Computed values

| crystal | symmetry | measured | theory | remark | result |
|---|---|---|---|---|---|
| (O2)Zn2F6 | P2/c | - | r2SCAN+rVV10 | - | atomic volume 13.7 Å3/atom |
| Sc2Cu2Al | P4/mbm | - | r2SCAN | metallic, and in good metals electrons carry most of the heat | bulk/shear modulus ratio 2.31; longitudinal sound velocity v_L 5.71 km s⁻¹; transverse acoustic velocity 2.99 km s⁻¹; average speed of sound 3.34 km s⁻¹; Θ_D 388 K; minimum phonon thermal conductivity 0.98 W/(m·K) |
| ScSb3Te6 | R-3m | - | r2SCAN+rVV10 | - | m_e* in the ab plane 0.40 m0; m_e* along c 5.8 m0 |
| Sr3Co2O6 | C2/m | - | r2SCAN+U shifted to the HSE06 gap | - | calculated E_onset − E_g 0.30 eV; direct-transition absorption onset at α = 10 × 10⁴ cm⁻¹ 2.91 eV; linear absorption coefficient (direct transitions, 589 nm) 0.00 per μm; ideal solar conversion efficiency of a 0.5 micron thick PV cell without phonon-assisted absorption 6.2 % |
| CrPSe3S | C2/m | - | r2SCAN+rVV10 | - | bandgap pressure coefficient α_P -51.7 meV/GPa; calculated ∂E_g/∂(ln V) 1.28 eV; calculated volume deformation potential of the minimum direct band gap 1.28 eV; logarithmic derivative of the magnetic moment with respect to volume 0.18; K 24.6 GPa |
| FrRbTe4 | P4/mmm | - | r2SCAN+rVV10 | - | first-neighbor distance r(Te–Te) 3.18 Å; d_NN(Rb–Te) 3.71 Å; d_NN(Fr–Te) 3.93 Å |
| CuZnAuF6 | C2/c | - | r2SCAN shifted to the HSE06 gap | - | direct-transition absorption onset at α = 1 × 10⁴ cm⁻¹ 2.92 eV; calculated E_onset − E_g 0.01 eV; direct-transition absorption onset at α = 10 × 10⁴ cm⁻¹ 2.97 eV; linear absorption coefficient (direct transitions, 589 nm) 0.00 per μm; ideal solar conversion efficiency of a 0.5 micron thick PV cell without phonon-assisted absorption 5.3 % |
| Mg2Rh5InSi2 | P4/mbm | - | r2SCAN | - | atomic volume 15.3 Å3/atom |
| TiVMoRh | F-43m | - | r2SCAN | - | shear modulus 99.7 GPa; Young's modulus of elasticity 260 GPa; lateral contraction ratio ν 0.31; calculated density 8.60 g/cm^3; K 224 GPa; elastic anisotropy index Aᵁ 0.58 |
| Y2Zr | I4/mmm | - | r2SCAN | - | Y 4d PDOS at E_F (states/eV/Y atom) 0.94; Zr 4d PDOS at E_F (states/eV/Zr atom) 0.68 |
| Cu2Cl3 | Cc | - | r2SCAN+U | - | d_NN(Cu–Cl) 2.19 Å |
| CaFe4(PO4)4 | P1 | - | r2SCAN+U | - | electron effective mass m_n* (density of states) 15 m0; conduction-band effective DOS at 300 K 1.4e+21 cm⁻³; energy difference from the first conduction band to the next with the same spin 0.03 eV; separation between E_c↑ and E_c↓ 0.05 eV; DOS effective mass m*_DOS (holes) 17 m0; effective density of states in the valence band at 300 K 1.7e+21 cm⁻³ |
| K2MgSnS4 | I-4 | - | r2SCAN+rVV10 | - | m* of holes parallel to the (001) plane 1.8 m0; hole effective mass along [001] 0.76 m0 |
| C7H6CuMo2N4O7 | P-1 | - | r2SCAN with spin–orbit coupling | - | Cu orbital moment for magnetization along [1 0.34 −0.22] 0.022 μB; Cu orbital magnetic moment (spin quantization axis along [1 −2 −1]) 0.025 μB |
| K2U3Te4O18 | P-1 | - | HSE06 | - | calculated smallest direct band-gap energy E_g,dir 3.72 eV; bandgap calculated with spin–orbit coupling (SOC) 3.39 eV; calculated lowest direct energy gap with spin–orbit effects 3.52 eV |
| SrPt5Al2 | Immm | - | r2SCAN | - | Sr 4d PDOS at E_F (states/eV/Sr atom) 0.18; Pt 5d PDOS at E_F (states/eV/Pt atom) 0.24; Al 3p PDOS at E_F (states/eV/Al atom) 0.22 |
| La3Rh2Cu2Si4 | Immm | - | r2SCAN | - | (ρλ)_max (worst transport axis) 18.4 ×10⁻¹⁶ Ω m² |
| Ba2VO4 | I4/mmm | - | r2SCAN+U shifted to the HSE06 gap | - | direct-transition absorption onset at α = 1 × 10⁴ cm⁻¹ 4.15 eV; calculated E_onset − E_g 1.46 eV; direct-transition absorption onset at α = 10 × 10⁴ cm⁻¹ 4.44 eV; linear absorption coefficient (direct transitions, 589 nm) 0.00 per μm; ideal solar conversion efficiency of a 0.5 micron thick PV cell without phonon-assisted absorption 0.9 % |
| CaGe2 | P-3m1 | - | r2SCAN | - | electronic density of states at the Fermi level N(E_F) 0.13 per eV per atom |
| BiPtGaO6 | P-31c | - | HSE06 | - | calculated smallest direct band-gap energy E_g,dir 0.61 eV; bandgap calculated with spin–orbit coupling (SOC) 0.13 eV; calculated lowest direct energy gap with spin–orbit effects 0.45 eV |
| LaCo2Al9 | I41/amd | - | r2SCAN | - | electronic density of states at the Fermi level N(E_F) 0.46 per eV per atom |
| NaC2O3N2H3 | P21/m | - | GW (G₀W₀@r2SCAN) | - | calculated smallest direct band-gap energy E_g,dir 4.70 eV; QP weight at the VBM 0.77; CBM quasiparticle weight Z 0.78 |
| Mo2IrB2 | Immm | - | r2SCAN | - | small-sphere absorption in water over the 400–700 nm range 11 μm²/μm³; small-sphere absorption in water over the 700–1350 nm range 3.3 μm²/μm³ |
| MgSe | P42/mnm | MgSe (phase not stated): density = 4.21 g/cm³ | r2SCAN+rVV10 | elastically unstable | calculated density 3.16 g/cm^3 |
| C11H17FN8O3 | P-1 | - | r2SCAN+rVV10 | - | atomic volume 8.6 Å3/atom |
| CaPb2UO6 | P21/c | - | r2SCAN | - | elastic stiffness constant C44 39.1 GPa; elastic stiffness constant C55 40.1 GPa; elastic stiffness constant C66 41.1 GPa; elastic stiffness constant C15 9.2 GPa; elastic stiffness constant C25 8.8 GPa; elastic stiffness constant C35 11.7 GPa |
| LaHgGe | C2/m | - | r2SCAN | - | La 5d PDOS at E_F (states/eV/La atom) 0.75; La 4f PDOS at E_F (states/eV/La atom) 0.099; Hg 5d PDOS at E_F (states/eV/Hg atom) 0.013; Ge 4s PDOS at E_F (states/eV/Ge atom) 0.043; Ge 4p PDOS at E_F (states/eV/Ge atom) 0.21 |
| C8H23AgN2O5 | P-1 | - | r2SCAN | - | r2SCAN-calculated gap in the absence of spin-orbit effects 3.88 eV |
| BaCo4InO7 | P1 | - | r2SCAN+U | - | electron effective mass m_n* (density of states) 6.2 m0; conduction-band effective DOS at 300 K 3.8e+20 cm⁻³; energy difference from the first conduction band to the next with the same spin 0.50 eV; separation between E_c↑ and E_c↓ 0.05 eV; effective mass (holes) 4.5 m0; DOS effective mass m*_DOS (holes) 3.0 m0 |
| K4Br3Cl | Cmmm | - | r2SCAN+rVV10 | - | K 3p orbital occupancy per atom 6.0; centroid of the occupied K 3p PDOS (E_VBM = 0) -11.40 eV; Br 4p orbital occupancy per atom 5.8; centroid of the occupied Br 4p PDOS (E_VBM = 0) -0.51 eV; Cl 3p orbital occupancy per atom 5.8; centroid of the occupied Cl 3p PDOS (E_VBM = 0) -0.91 eV |
| MgSn2Se4 | C2 | - | r2SCAN+rVV10 | - | atomic volume 29.4 Å3/atom |
| CaYNi2In4 | Amm2 | - | r2SCAN | - | In 5p orbital occupancy per atom 2.4; DOS-weighted average of E − E_F over occupied In 5p states -2.77 eV |